DFT results

H at the [0001] Σ13 (31-40) symmetric tilt grain boundary in hcp Ru, preferred interstitial site, areal solute density 1/0.83 nm⁻² by r2SCAN (remark: this method missed its lab check) => segregation energy from an interstitial site in bulk Ru (negative if bound) -0.22 eV